Simulation summary

the gas-phase dissociative electron attachment e⁻ + Pt(MeCp)Me2(NH2) → PtMe2(NH2)⁻ + MeCp was studied in B2GP-PLYP-D3(BJ)//ωB97X-D3(BJ) (remark: not checked against measurements), where its thermochemical threshold at 0 K equals 0.73 eV.

the gas-phase dissociative electron attachment e⁻ + GeCl3(hfac) → GeCl2(hfac) + Cl⁻ (hfac: hexafluoroacetylacetonato) was studied in B2GP-PLYP-D3(BJ)//ωB97X-D3(BJ) (remark: not checked against measurements), where its thermochemical threshold at 0 K equals -0.55 eV.

the gas-phase electron-impact dissociative ionization e + P(NCO)3 → P(NCO)2⁺ + NCO + 2e was studied in CCSD(T)//ωB97X-D3(BJ) (remark: not checked against measurements), where its thermochemical threshold at 0 K equals 11.43 eV.

the gas-phase ion-pair formation e⁻ + IrCp(NCMe) → Ir(NCMe)⁺ + Cp⁻ + e⁻ (NCMe: acetonitrile) was studied in ωB97M-V//ωB97X-D3(BJ) (remark: not checked against measurements; far from the other functionals), where its thermochemical threshold at 0 K equals 9.59 eV.

Within PBE0-D3(BJ)//ωB97X-D3(BJ), the gas-phase dissociative ionization e⁻ + Mn(OH)(Me-amd) → Mn(Me-amd) + OH⁺ + 2 e⁻ (Me-amd: N,N'-dimethylacetamidinato) (remark: not checked against measurements) is found to have a thermochemical threshold at 0 K of 17.24 eV.

the gas-phase ion-pair formation e⁻ + RuCpEt → RuEt⁺ (rearranged) + Cp⁻ + e⁻ was studied in CCSD(T)//ωB97X-D3(BJ) (remark: not checked against measurements; some of this molecule's thresholds have a large triples correction), where its thermochemical threshold at 0 K equals 9.49 eV.

the gas-phase dissociative ionization e⁻ + MnCp(CO)(SMe2) → Mn(CO)(SMe2)⁺ + Cp + 2 e⁻ was studied in PBE0-D3(BJ)//ωB97X-D3(BJ) (remark: not checked against measurements), where its thermochemical threshold at 0 K equals 8.75 eV.

the gas-phase dissociative ionization e⁻ + MnCp(CO)(OH2) → MnCp(CO)⁺ + H2O + 2 e⁻ was studied in ωB97M-V//ωB97X-D3(BJ) (remark: not checked against measurements; a ground state's spin is unsure), where its thermochemical threshold at 0 K equals 6.40 eV.

Within PBE0-D3(BJ)//ωB97X-D3(BJ), the gas-phase ion-pair formation e⁻ + LaCl3(py) → LaCl3⁻ + pyridine⁺ + e⁻ (py: pyridine) (remark: not checked against measurements) is found to have a thermochemical threshold at 0 K of 8.86 eV.

Within PBE0-D3(BJ)//ωB97X-D3(BJ), electron-attachment-induced dissociation of gaseous MoCl5·THF into MoCl4·THF and a free Cl⁻ ion (thf: tetrahydrofuran) (remark: not checked against measurements) is found to have a thermochemical threshold at 0 K of -1.69 eV.

the gas-phase dissociative ionization e⁻ + Ru(NH2)(hfac)(CO)2 → Ru(NH2)(hfac)(CO) + CO⁺ + 2 e⁻ (hfac: hexafluoroacetylacetonato) was studied in r2SCAN-D4//ωB97X-D3(BJ) (remark: not checked against measurements; a ground state's spin is unsure), where its thermochemical threshold at 0 K equals 15.64 eV.

Within PBE0-D3(BJ)//ωB97X-D3(BJ), the gas-phase dissociative electron attachment e⁻ + Pt(CO)2(NCMe) → Pt(CO)(NCMe)⁻ (rearranged) + CO (NCMe: acetonitrile) (remark: not checked against measurements) is found to have a thermochemical threshold at 0 K of 0.23 eV.

Within r2SCAN-D4//ωB97X-D3(BJ), the gas-phase dissociative ionization e⁻ + MgCp2(OH2) → MgCp2 + H2O⁺ + 2 e⁻ (remark: not checked against measurements) is found to have a thermochemical threshold at 0 K of 12.61 eV.

Within CCSD(T)//ωB97X-D3(BJ), the gas-phase dissociative electron attachment e⁻ + CoCl2(NCMe) → CoCl(NCMe)⁻ (rearranged) + Cl (NCMe: acetonitrile) (remark: not checked against measurements; a large triples correction) is found to have a thermochemical threshold at 0 K of 2.21 eV.

the gas-phase ion-pair formation e⁻ + Zr(NMe2)3(OSiH3) → Zr(NMe2)2(OSiH3)⁺ + NMe2⁻ + e⁻ was studied in B2GP-PLYP-D3(BJ)//ωB97X-D3(BJ) (remark: not checked against measurements), where its thermochemical threshold at 0 K equals 8.94 eV.

Within B2GP-PLYP-D3(BJ)//ωB97X-D3(BJ), the gas-phase dissociative ionization e⁻ + Hf(OMe)4(SMe2) → Hf(OMe)3(SMe2) + OCH3⁺ (rearranged) + 2 e⁻ (remark: not checked against measurements) is found to have a thermochemical threshold at 0 K of 12.36 eV.

Within r2SCAN-D4//ωB97X-D3(BJ), the gas-phase dissociative electron attachment e⁻ + SiCl3(iPr-amd) → SiCl2(iPr-amd)⁻ (rearranged) + Cl (iPr-amd: N,N'-diisopropylacetamidinato) (remark: not checked against measurements) is found to have a thermochemical threshold at 0 K of 2.48 eV.

the gas-phase dissociative electron attachment e⁻ + BBr3(NHMe2) → BBr2(NHMe2)⁻ + Br was studied in CCSD(T)//ωB97X-D3(BJ) (remark: not checked against measurements), where its thermochemical threshold at 0 K equals 3.64 eV.

the gas-phase ion-pair formation e⁻ + V(NtBu)H3 → VH3⁻ + NtBu⁺ (rearranged) + e⁻ was studied in r2SCAN-D4//ωB97X-D3(BJ) (remark: not checked against measurements; the double hybrid and the other functionals disagree), where its thermochemical threshold at 0 K equals 8.94 eV.

the gas-phase ion-pair formation e⁻ + WO(NMe2) → WO⁻ + NMe2⁺ (rearranged) + e⁻ was studied in PBE0-D3(BJ)//ωB97X-D3(BJ) (remark: not checked against measurements), where its thermochemical threshold at 0 K equals 8.54 eV.

Within PBE0-D3(BJ)//ωB97X-D3(BJ), the gas-phase dissociative electron attachment e⁻ + TeH(NEt2) → TeH⁻ + NEt2 (remark: not checked against measurements) is found to have a thermochemical threshold at 0 K of -0.42 eV.

Within CCSD(T)//ωB97X-D3(BJ), the gas-phase ion-pair formation e⁻ + Fe(CO)5 → Fe(CO)4⁻ + CO⁺ + e⁻ (remark: not checked against measurements; some of this molecule's thresholds have a large triples correction; spin-contaminated) is found to have a thermochemical threshold at 0 K of 13.49 eV.

the gas-phase dissociative electron attachment e⁻ + BMe2(dmae) → BMe(dmae) + CH3⁻ (dmae: 2-dimethylaminoethoxo) was studied in r2SCAN-D4//ωB97X-D3(BJ) (remark: not checked against measurements), where its thermochemical threshold at 0 K equals 3.85 eV.

the gas-phase dissociative ionization e⁻ + Cu(OH)(iPr-amd) → Cu(iPr-amd)⁺ + OH + 2 e⁻ (iPr-amd: N,N'-diisopropylacetamidinato) was studied in r2SCAN-D4//ωB97X-D3(BJ) (remark: not checked against measurements), where its thermochemical threshold at 0 K equals 10.08 eV.